Computed values

At the r2SCAN+rVV10 level, a full inhibitor layer of 1-octanethiol (bound by OctSH → C8H17S* + ½ H2) on bare Cu(111) surface (1.48 nm² periodic slab, molecular surface concentration 6.1 nm⁻²) shows a maximum opening diameter after the weakest-bound molecule is lost of 2.4 Å, a fractional coverage based on van der Waals radii of 0.98, a diameter of the widest gap between adsorbed molecules of 0.4 Å and a ⟨z_top⟩ of the adsorbed molecules relative to the surface of 13.0 Å.
At the r2SCAN+rVV10 level, a full inhibitor layer of 3-hexyne (bound by hexyne → C6H9* + ½ H2) on clean (100) surface of TiN (1.78 nm² periodic slab, molecular surface concentration 2.8 nm⁻²) (remark: its electronic state is in doubt) shows a maximum opening diameter after the weakest-bound molecule is lost of 4.6 Å, a fractional coverage based on van der Waals radii of 0.89, a diameter of the widest gap between adsorbed molecules of 1.5 Å and a ⟨z_top⟩ of the adsorbed molecules relative to the surface of 5.1 Å.
At the r2SCAN+rVV10 level, a full inhibitor layer of FC6H4NH2 (bound by FC6H4NH2 → C6H5NF* + H*, opening a bond of the surface) on SiOCH model surface of methylated a-SiO₂ (2.8 Si-CH₃/nm², 1.4 OH/nm²) (1.45 nm² periodic slab, molecular surface concentration 3.4 nm⁻²) (remark: one patch of a glass that a learned potential made; the slab may have a lower form; this layer may not form) shows a maximum opening diameter after the weakest-bound molecule is lost of 3.0 Å, a fractional coverage based on van der Waals radii of 0.90, a diameter of the widest gap between adsorbed molecules of 2.2 Å and a ⟨z_top⟩ of the adsorbed molecules relative to the surface of 4.5 Å.
According to r2SCAN+rVV10, a full inhibitor layer of pyridine (bound by pyridine → pyridine*) on amorphous HfO₂ with 6.7×10¹⁴ OH/cm² (1.19 nm² periodic slab, molecular surface concentration 1.7 nm⁻²) (remark: one more molecule would fit; one patch of a glass that a learned potential made; this layer may not form) has a maximum opening diameter after the weakest-bound molecule is lost of 9.1 Å, a fractional coverage based on van der Waals radii of 0.38, a diameter of the widest gap between adsorbed molecules of 7.4 Å and a ⟨z_top⟩ of the adsorbed molecules relative to the surface of 3.2 Å.
According to r2SCAN+rVV10, a full inhibitor layer of 1,3-diisopropylimidazol-2-ylidene (bound by IiPr → C9H15N2* + ½ H2) on bare Ru(0001) surface (1.57 nm² periodic slab, molecular surface concentration 1.9 nm⁻²) has a maximum opening diameter after the weakest-bound molecule is lost of 6.1 Å, a fractional coverage based on van der Waals radii of 0.93, a diameter of the widest gap between adsorbed molecules of 1.7 Å and a ⟨z_top⟩ of the adsorbed molecules relative to the surface of 5.0 Å.
At the r2SCAN+rVV10 level, a full inhibitor layer of ethanol (bound by EtOH → C2H5O* + ½ H2) on bare W(110) (1.48 nm² cell, 6.7 molecules per nm²) shows a maximum opening diameter after the weakest-bound molecule is lost of 1.3 Å, a fractional coverage based on van der Waals radii of 0.98, a diameter of the widest gap between adsorbed molecules of 0.6 Å and a ⟨z_top⟩ of the adsorbed molecules relative to the surface of 4.8 Å.